crystal; space group; functional; remark; m_h* (harmonic average over directions) [mₑ]
NaAgCl2; P-3m1; PW91; doubtful; 1.466